Formula & Space group & Case & Method & Remark & ΔE$_f$ [eV] \\
\hline
Au$_5$AgGa & P4/mmm & neutral gold vacancy (12-fold site), 28-atom host supercell, chemical potentials taken from the elemental phases & HSE06 & doubtful: it includes the strain energy of another functional's geometry & 0.74 \\